Computed values

Task: estimate the PBEsol+DMFT result for Al$_2$AgCo$_2$ in C2/m, #12.
Answer: largest lasting moment of a d shell in the paramagnet 0.655 μB, largest instantaneous moment of a d shell 1.527 μB and mass enhancement of the quasiparticles 2.047

Q: What does PBEsol+DMFT give for infinite-layer CuSrO$_2$?
A: The largest lasting moment of a d shell in the paramagnet is 0.167 μB, the largest instantaneous moment of a d shell is 0.751 μB and the mass enhancement of the quasiparticles is 1.609.

Task: estimate the PBEsol+DMFT result for HfVTi2S8 in P3m1.
Answer: largest lasting moment of a d shell in the paramagnet 0.796 μB, largest instantaneous moment of a d shell 1.890 μB and mass enhancement of the quasiparticles 1.695

Q: What does PBEsol+DMFT give for CrCa$_2$N$_2$ in C2/m, #12?
A: The largest lasting moment of a d shell in the paramagnet is 0.810 μB, the largest instantaneous moment of a d shell is 1.947 μB and the mass enhancement of the quasiparticles is 1.921.

Task: estimate the PBEsol+DMFT result for Mo$_2$HfWS$_8$ in P$\bar{6}$m2, #187.
Answer: largest lasting moment of a d shell in the paramagnet 0.059 μB, largest instantaneous moment of a d shell 1.737 μB and mass enhancement of the quasiparticles 1.008

Q: What does PBEsol+DMFT give for beta-MoB in Cmcm (+3.6% biaxial strain in the (100) plane, other dimensions held)?
A: The largest lasting moment of a d shell in the paramagnet is 0.064 μB, the largest instantaneous moment of a d shell is 1.732 μB and the mass enhancement of the quasiparticles is 1.098.

Q: What does PBEsol+DMFT give for layered LiCrO2 in R-3m?
A: The largest lasting moment of a d shell in the paramagnet is 2.897 μB and the largest instantaneous moment of a d shell is 3.042 μB.

Q: What does PBEsol+DMFT give for Ti$_4$N in Cmmm, #65?
A: The largest lasting moment of a d shell in the paramagnet is 0.143 μB, the largest instantaneous moment of a d shell is 1.630 μB and the mass enhancement of the quasiparticles is 1.232.

Q: What does PBEsol+DMFT give for ZnMoN2 in P63/mmc (+0.75% biaxial strain in the (10-10) plane)?
A: The largest lasting moment of a d shell in the paramagnet is 0.041 μB and the largest instantaneous moment of a d shell is 1.656 μB.

Q: What does PBEsol+DMFT give for NiScF$_6$ in R$\bar{3}$, #148 (at 3 GPa)?
A: The largest lasting moment of a d shell in the paramagnet is 2.807 μB and the largest instantaneous moment of a d shell is 2.837 μB.

Q: What does PBEsol+DMFT give for NiPdF$_6$ in R$\bar{3}$, #148?
A: The largest lasting moment of a d shell in the paramagnet is 1.907 μB and the largest instantaneous moment of a d shell is 1.934 μB.

Q: What does PBEsol+DMFT give for SnMnCd in P4/nmm, #129 (remark: not the ground state)?
A: The largest lasting moment of a d shell in the paramagnet is 3.424 μB and the largest instantaneous moment of a d shell is 3.579 μB.